{"compound": "Rb2K2BeP2", "space_group": "R3m", "method": "r2SCAN+D3(BJ)-ATM", "hole effective mass (harmonic mean over directions) [mₑ]": 2.241, "frequency of the highest optical mode at Γ in the computed cell [cm⁻¹]": 877.2, "alloy formation enthalpy from the R-3m parent compounds Rb4BeP2 and K4BeP2 [meV per atom]": 7.393}
{"compound": "Ge2SeS", "space_group": "Cm", "method": "mBJ", "hole effective mass (harmonic mean over directions) [mₑ]": 0.914}